Simulation summary

| compound | symmetry | system | method | remark | result |
|---|---|---|---|---|---|
| RaSnWO₆ | Cmcm, No. 63 | - | r2SCAN | - | D_calc 7.12 g/cc; energy above the lowest-energy combination of other phases 113 meV atom⁻¹; energy of cohesion 5.70 eV/atom |
| Ni3AlSn | P21/c | - | r2SCAN | - | D_calc 8.13 g/cc; energy above the lowest-energy combination of other phases 44 meV atom⁻¹; energy of cohesion 4.52 eV/atom; DOS at the Fermi level 0.51 per eV per atom |
| Na₂NiH₆ | Fm3̄m, No. 225 | - | HSE06 | - | computed energy band gap 4.11 eV |
| Gd₃O₄ | Pmn2₁, No. 31 | - | r2SCAN | - | D_calc 7.58 g/cc; energy above the lowest-energy combination of other phases 89 meV atom⁻¹; energy of cohesion 6.80 eV/atom |
| CuNbPtS₄ | I4̄, No. 82 | - | HSE06 | - | computed energy band gap 1.31 eV |
| Ba6Hf3TaMoReO18 | Pm | - | r2SCAN | - | D_calc 8.29 g/cc; energy above the lowest-energy combination of other phases 40 meV atom⁻¹; energy of cohesion 6.65 eV/atom |
| W₃Ge₂ | C2/m, No. 12 | - | r2SCAN | - | D_calc 15.00 g/cc; energy above the lowest-energy combination of other phases 113 meV atom⁻¹; energy of cohesion 6.22 eV/atom; DOS at the Fermi level 0.32 per eV per atom |
| PdBe | P213 | (221) surface | r2SCAN | - | surface formation energy 1.78 J/m^2 |
| NH₄CrCl₃ | P2₁/c, No. 14 | - | r2SCAN+rVV10 | - | cell volume per atom 13.8 Å³/atom |
| full-Heusler Ru₂VSi | - | - | r2SCAN | - | G-modulus 149 GPa; E 379 GPa |
| Ni₂MoO₆ | P1̄, No. 2 | - | r2SCAN+U | the magnetic order is undecided | net magnetization 0.44 μB/atom |
| CuMn₃O₄ | C2/m, No. 12 | - | r2SCAN+U | - | bulk modulus B 135 GPa |
| Zr₃O₇ | Pc, No. 7 | - | r2SCAN+rVV10 | - | highest magnetic moment on any atom 0.55 μB; Js 0.00 T; min(E_non-FM) − EFM -42 meV per magnetic atom |
| La₂SbO₅ | Pnma, No. 62 | - | r2SCAN+rVV10 | - | net magnetization 0.00 μB/atom |
| Bi2Tc2O7 | Fd-3m | (111) surface | r2SCAN+rVV10 | may be polar | surface formation energy 1.29 J/m^2 |
| BeSnBi₂ | I4/mmm, No. 139 | - | r2SCAN+rVV10 | - | ΔEf 0.38 eV/atom |